## Pd2Sn3 (space group P-3m1)
BEEF-vdW results
E_f: -0.31 eV/atom

## Mn2Ni3Pd2 (space group C2/m)
LDA+SOC results
calculated energy gap: 0.00 eV

## Ag2CoSc3 (space group P4/mmm), +0.75% biaxial strain in the (001) plane
GGA-PBEsol results
net magnetic moment μ: 0.07 Bohr magnetons per atom

## Zr4TiC2Se (space group P-6m2)
GGA-PBEsol results
volume: 16.5 A^3/atom

## AgGaS2 (space group P3m1), -1.5% uniaxial strain along [11-20]
GGA-PBEsol results
remark: doubtful
directionally averaged hole effective mass (harmonic mean): 0.540 m0

## AlAuO4Si (space group I-4)
DFT-LDA results
remark: without LO-TO splitting
top zone-centre optical mode: 969 1/cm

## AgCoNi2Pd4 (space group P4mm)
EAM (force field) results
remark: without LO-TO splitting
top zone-centre optical mode: 251 1/cm

## Fe3Pd4Si (space group I4/mmm)
GGA-PBEsol results
remark: not the ground state
maximum local spin moment: 2.889 μ_B

## Br6FeNaRb2 (space group Fm-3m)
GGA-PBEsol results
remark: not the ground state; without LO-TO splitting
top zone-centre optical mode: 183 1/cm

## CClN (space group I4mm), at 4 GPa
PBEsol+D3(BJ) results
calculated minimum vertical band gap: 3.678 eV

## ordered Hg0.5Cd0.5Se0.5Te0.5 (space group Pmn21)
r²SCAN results
remark: doubtful: the gap is so narrow that the bands may be crossed or inverted
calculated energy gap: 0.04 eV

## CoIrSi (space group P63/mmc)
GGA-PBEsol results
E_f: -0.45 eV/atom

## Ta4Ga3Al (space group Pmm2), +1.5% uniaxial strain along [001], other dimensions held
GGA-PBEsol results
density of electronic states g(E) within roughly 0.2 eV on either side of the Fermi level: 0.241 states/eV per atom
E(ε) − E(0): 3.259 meV atom⁻¹
uniaxial tensile stress (negative in compression): 4.155 GPa

## Hg2Zn3S2Se3 (space group Imm2)
HSE results
volume: 24.1 A^3/atom

## CoNi2Pt3Al6 (space group Pm)
HSE results
volume: 13.0 A^3/atom

## Co3Y4Zn (space group Pmm2), -1% biaxial strain in the (010) plane
r²SCAN results
remark: doubtful: it relaxed to a cell whose proportions differ from the given one's by over 8%
density of electronic states g(E) within roughly 0.2 eV on either side of the Fermi level: 0.702 states/eV per atom
spin polarization P close to the Fermi level: -23.97 %
maximum local spin moment: 1.565 μ_B
E(ε) − E(0): 1.257 meV atom⁻¹
avg. in-plane stress (+ = tension): -0.949 GPa